DFT results

orthorhombic Sr₄Ba₃O₇ in Immm, p-type conduction by HSE06+SOC -> Seebeck coefficient α for a doping density of 1e+18/cm³ at 300 K 604 μV K⁻¹, Seebeck coefficient α for a doping density of 1e+19/cm³ at 300 K 407 μV K⁻¹, Seebeck coefficient α for a doping density of 1e+20/cm³ at 300 K 220 μV K⁻¹, Seebeck coefficient α for a doping density of 1e+21/cm³ at 300 K 121 μV K⁻¹
monoclinic Sc₄Se₅S in C2/m, temperature: 300 K by DFT-r2SCAN -> median group velocity of heat-carrying phonons along the direction of lowest thermal conductivity 1.5 km s⁻¹, median relaxation time of heat-carrying phonons along the lowest-κ direction 23 ps
monoclinic Li₂SeO₄·H₂O in P2₁ by DFT-r2SCAN -> highest polar LO phonon frequency 3654 cm⁻¹
triclinic SrFe₂P₄O₁₄ in P1̄ by r2SCAN+U -> one-dimensional rms displacement of Sr atoms at 0 K 0.048 Å, one-dimensional rms displacement of Fe atoms at 0 K 0.040 Å, one-dimensional rms displacement of P atoms at 0 K 0.040 Å, one-dimensional rms displacement of O atoms at 0 K 0.059 Å